Crystal  Space group  Case  Theory  Remark  Result
Ni2ThGe2  I4/mmm  under +0.75% of biaxial strain in the (001) plane (on the ordered crystal's own axes)  PBEsol  -  density of states within about 0.4 eV of the Fermi level 0.651 states/eV per atom
Si2GeN4  P21/m  -  PBE+D3(BJ)  doubtful: it includes the strain energy of another functional's geometry  energy of mixing from Si3N4 and Ge3N4 in the P63/m structure 8.715 meV/atom
ZrFe2PbO6  R3  Ba_{Pb}, 1 in 4  PBE  -  net spin moment of the cell 0.000 μB; largest spin moment on one atom 3.743 μB
BiSbSe3  R3m  -  PBEsol+D3(BJ)  -  formation energy -0.4 eV/atom
zinc silicon nitride (ZnSiN2)  P3m1  (11-20) slab, 10.7 Å film  PBEsol  -  electron affinity 4.1 eV
ordered Sc0.5In0.5N  R-3m  Sc_{In}⁰, 28-atom cell  HSE06  -  calculated widest gap near the Fermi level 2.880 eV; calculated gap between filled and empty levels 2.880 eV
WHfS2Se2  P3m1  neutral S-on-Se antisite (next to 3 W), 24-atom cell, from the pure elements  rev-vdW-DF2  -  formation energy -0.4 eV
ZrHf2Se6  P-31m  2D slab, 1 layer  PBE0@PBE  -  calculated band gap 1.9 eV